Computed values

tetragonal Sn₂La₄C (I4/mmm) by DFT-r2SCAN => product of resistivity and electron mean free path along the least favourable axis 212 ×10⁻¹⁶ Ω m²
SnVTe4 (C2/m) by r2SCAN+rVV10 => product of resistivity and electron mean free path along the least favourable axis 92.1 ×10⁻¹⁶ Ω m²
trigonal AlMgYGe₂ (P3m1) by DFT-r2SCAN => product of resistivity and electron mean free path along the least favourable axis 147 ×10⁻¹⁶ Ω m²
hexagonal AcLiSi (P6₃/mmc) by DFT-r2SCAN => product of resistivity and electron mean free path along the least favourable axis 134 ×10⁻¹⁶ Ω m²